{"compound": "PtSi", "space_group": "Pm-3m", "method": "SevenNet-0 (machine-learned potential)", "energy relative to the Pnma phase [meV atom⁻¹]": 388.5}